{"formula": "gaseous GaCl2(hfac)", "case": "name: dichloro(hexafluoroacetylacetonato)gallium", "xc": "ωB97M-V//ωB97X-D3(BJ)", "C 2p share of the extra electron's orbital in the relaxed anion [%]": 65, "O 2p share of the extra electron's orbital in the relaxed anion [%]": 26, "F 2p share of the extra electron's orbital in the relaxed anion [%]": 5, "root-mean-square radius of the extra electron's orbital in the relaxed anion [Å]": 1.9}